First-principles data

MnPd3PtZn3 in Pmmm, orthorhombic
functional: GGA-PBEsol
atomic volume: 13.9 Å³/atom

MgRhCoSi in F-43m, (110) surface, 6.2 Å film
functional: r2SCAN meta-GGA
N(E) within ~0.2 eV of E_F: 0.651 states/eV per atom

Ti2Nb3N5 in C2/m, (100) surface, 10.2 Å film
functional: r2SCAN meta-GGA
N(E) within ~0.2 eV of E_F: 0.400 states/eV per atom

InCdTiCl6 in P312, trigonal, neutral vacancy on the Cl sublattice, 27-atom cell
functional: HSE06 hybrid DFT
calculated energy gap between occupied and unoccupied states: 0.199 eV
total spin magnetic moment of the cell: 4 μ_B
largest single-site spin moment (m_max): 1.421 μ_B

IrIn8O8 in I4/mmm, Cd substituting for In (site 2 of 2), 1 in 16
functional: HSE06 hybrid DFT
N(E) within ~0.4 eV of E_F: 0.193 states/eV per atom
spin polarization near the Fermi level: -20.22 %
total spin magnetic moment of the cell: 0.993 μ_B
largest single-site spin moment (m_max): 0.054 μ_B

MgPd8 in I4/mmm, (100) surface, 8.3 Å film
functional: r2SCAN+SOC
work function Φ: 4.58 eV

Nb3Mo3CoAl in R3, rhombohedral, Au-on-Co substitution, 1 in 4
functional: r2SCAN meta-GGA
N(E) within ~0.4 eV of E_F: 0.865 states/eV per atom
spin polarization near the Fermi level: 4.41 %
total spin magnetic moment of the cell: 7.754 μ_B
largest single-site spin moment (m_max): 1.738 μ_B

TlCoF6 in R-3, Ir substituting for Co, 1 in 4
functional: r2SCAN meta-GGA
lattice parameter along the a axis: 5.141 Å
unit-cell parameter c: 14.39 Å
average bond length at the dopant site (6 nearest neighbors): 1.943 Å
relative change in volume per atom: 2.244 %

Sr3NbTi2O9 in Cmmm, orthorhombic, neutral vacancy on the O sublattice (site 2 of 4), 30-atom cell
functional: r2SCAN meta-GGA
mean outward displacement of first-shell atoms from the defect site: 0.009 Å
max. displacement of host atoms: 0.181 Å

Co2CuAl2 in R-3m, Ga substituting for Co, 1 in 14
functional: r2SCAN+rVV10
ΔE_sub: -0.43 eV

ilmenite LiNbO3, S-on-O substitution, 1 in 24
functional: GGA-PBEsol
ΔE_sub: 3.49 eV

Cd5HgS3Te3 in Cm, monoclinic
functional: DFT-LDA
remark: doubtful: it includes the strain energy of another functional's geometry
formation enthalpy: -0.39 eV/atom

MgZn2Te3 in I-4m2, tetragonal
functional: DFT-LDA
calculated energy band gap: 1.25 eV

NaCl-type GaP
functional: DFT-LDA
N(E) within ~0.4 eV of E_F: 0.463 states/eV per atom

Ba4Ca5 in I4/mmm, tetragonal, La-on-Ba substitution, 1 in 12
functional: MS0
N(E) within ~0.4 eV of E_F: 1.425 states/eV per atom

In3Al2PN3As in Pm, monoclinic
functional: PET-OMAD-S (machine-learned potential)
bulk modulus B: 88 GPa